{"compound": "gaseous NiF(acac)", "system": "name: (acetylacetonato)fluoronickel", "method": "PBE0-D3(BJ)//ωB97X-D3(BJ)", "remark": "not checked against measurements", "vertical ionization energy [eV]": 9.18, "adiabatic electron affinity [eV]": 1.30, "anion vertical detachment energy [eV]": 1.66}
{"compound": "gaseous GeBr3", "system": "name: tribromogermyl radical", "method": "r2SCAN-D4//ωB97X-D3(BJ)", "remark": "not checked against measurements", "vertical ionization energy [eV]": 9.06, "adiabatic ionization energy [eV]": 8.20, "vertical electron affinity [eV]": 2.89, "adiabatic electron affinity [eV]": 3.71, "anion vertical detachment energy [eV]": 4.17}
{"compound": "gaseous Zr(OMe)4", "system": "name: tetramethoxozirconium", "method": "PBE0-D3(BJ)//ωB97X-D3(BJ)", "remark": "not checked against measurements", "vertical ionization energy [eV]": 9.07, "adiabatic ionization energy [eV]": 8.83}
{"compound": "gaseous ReI4", "system": "name: rhenium tetraiodide", "method": "B2GP-PLYP-D3(BJ)//ωB97X-D3(BJ)", "remark": "not checked against measurements", "vertical ionization energy [eV]": 7.21, "adiabatic ionization energy [eV]": 7.00, "adiabatic electron affinity [eV]": 3.11}